DFT results

## La3Y5S8 (R-3m), S-site Se (next to 2 La and 4 Y), 1 in 16
LDA results
remark: doubtful: it includes the strain energy of another functional's geometry
substitution energy: 0.74 eV

## NbAu2 (P6/mmm), Nb-site Cd, 1 in 9
HSE06 results
remark: doubtful
substitution energy: 0.88 eV

## K2ZnGe2O6 (C2221), Hg substituting for Zn, 1 in 4
MACE-MPA-0 (machine-learned potential) results
substitution energy: 2.71 eV

## ordered In0.375Ga0.625Se0.625S0.375 (P3m1), Se-site P (site 5 of 5), 1 in 15
r2SCAN+D3(BJ)-ATM results
substitution energy: 2.14 eV